rock-salt CdO(100)/rhombohedral AlF3(10-14) heterostructure; r2SCAN+rVV10 with HSE06 band edges; valence offset (film less substrate): 5.63 eV; conduction offset (film less substrate): -4.24 eV
Fm-3m NaCl(100) on P-3m1 Ho2O2Se(0001), fit 2; r2SCAN+rVV10 with HSE06 band edges (remark: 4f levels left out); valence offset (film less substrate): -2.80 eV; conduction offset (film less substrate): 0.926 eV
Fm-3m CaS(100) on Pnma LaScO3(001); r2SCAN+rVV10 with HSE06 band edges; valence offset (film less substrate): 1.23 eV; conduction offset (film less substrate): -1.21 eV
cubic SrF2(110)/orthorhombic AlInN2(100) [wurtzite (11-20)] heterostructure; r2SCAN+rVV10 with HSE06 band edges; valence offset (film less substrate): -4.47 eV; conduction offset (film less substrate): 2.08 eV
Fm-3m KF(100) on P21/c La2Si2O7(011); r2SCAN+rVV10 with HSE06 band edges; valence offset (film less substrate): -2.77 eV; conduction offset (film less substrate): -1.32 eV
rock-salt KF(100)/tetragonal Sr2TiO4(001) heterostructure; r2SCAN+rVV10 with HSE06 band edges; valence offset (film less substrate): -4.01 eV; conduction offset (film less substrate): 0.855 eV
trigonal SiO2(01-11)/cubic C(110) heterostructure; r2SCAN+rVV10 with HSE06 band edges; valence offset (film less substrate): -2.70 eV
Fm-3m SrCl2(111) on R-3m KBiS2(10-14), fit 2; r2SCAN+rVV10 with HSE06 band edges; valence offset (film less substrate): -2.53 eV; conduction offset (film less substrate): 2.42 eV
monoclinic La2Si2O7(100)/hexagonal LaBr3(11-20) heterostructure; r2SCAN+rVV10 with HSE06 band edges; valence offset (film less substrate): 0.379 eV; conduction offset (film less substrate): 2.92 eV
tetragonal MgF2(101)/hexagonal BeO(10-10) heterostructure, coincidence cell 2; r2SCAN+rVV10 with HSE06 band edges; valence offset (film less substrate): -2.36 eV; conduction offset (film less substrate): -2.32 eV
tetragonal HgI2(001)/cubic CdTe(110) heterostructure; r2SCAN+rVV10 with HSE06 band edges; valence offset (film less substrate): -0.923 eV; conduction offset (film less substrate): -0.445 eV
trigonal MgBr2(0001)/trigonal CaZn2P2(0001) heterostructure, coincidence cell 2; r2SCAN+rVV10 with HSE06 band edges; valence offset (film less substrate): -3.50 eV; conduction offset (film less substrate): 0.460 eV
Fm-3m CaS(100) on Pm-3m BaSnO3(100); r2SCAN+rVV10 with HSE06 band edges; valence offset (film less substrate): 1.60 eV; conduction offset (film less substrate): 2.41 eV
ε-GaSe(0001)/rhombohedral Bi2Te3(0001) heterostructure; r2SCAN+rVV10 with HSE06 band edges; valence offset (film less substrate): -0.116 eV; conduction offset (film less substrate): 1.40 eV
Fm-3m KCl(100) on F-43m InAs(100); r2SCAN+rVV10 with HSE06 band edges; valence offset (film less substrate): -3.57 eV; conduction offset (film less substrate): 2.73 eV
trigonal MgBr2(0001)/tetragonal CuAlS2(110) heterostructure; r2SCAN+rVV10 with HSE06 band edges; valence offset (film less substrate): -1.41 eV; conduction offset (film less substrate): 0.916 eV